crystal	space group	functional	shear modulus [GPa]	E-modulus [GPa]
Hf₃Nb₂Si₃	P6₃/mcm	DFT-r2SCAN	91	231